{"compound": "Y2NiCoO6", "space_group": "P21/c", "method": "r2SCAN+U", "C44 [GPa]": 113, "C55 [GPa]": 83.7, "C66 [GPa]": 73.3, "C15 [GPa]": -5.4, "C25 [GPa]": -2.2, "C35 [GPa]": 11.4}